* IrY2Si [Amm2]: DFT (LDA) ΔE_f -0.89 eV atom⁻¹
* SrCoCu2O4 [P4/mmm]: DFT-PBEsol lattice parameter a 5.455 Å, lattice parameter c 3.482 Å, D_calc 5.413 g/cm^3, average distance from each atom to its closest neighbor 1.971 Å
* TeAsCl [P63mc]: MACE-MPA-0+D3(BJ) (machine-learned potential) ΔE_f -0.37 eV atom⁻¹
* LaCo3Cu2 [P6/mmm]: DFT-HSE06 computed band-gap energy 0.00 eV
* Al2Ga2N3P [Cmm2], +1% biaxial strain in the (001) plane: DFT-PBEsol volume 13.1 Å^3/atom
* FeSr3O [Pm-3m]: DFT (LDA) density of states within about 0.4 eV of the Fermi energy 1.333 states/eV per atom, spin polarization near E_F -61.03 %, largest atomic spin magnetic moment 2.822 μB
* rock-salt cadmium oxide, +2.4% biaxial strain in the (001) plane, other dimensions held: MS-B86bl density of states within about 0.2 eV of the Fermi energy 0.230 states/eV per atom, average Fermi velocity 2.098 10⁵ m/s, energy relative to the unstrained structure 12.11 meV per atom, average in-plane stress (tensile positive) 5.849 GPa
* Hg3Cd2Te5 [R3m]: r2SCAN+D3(BJ)-ATM+SOC volume 34.7 Å^3/atom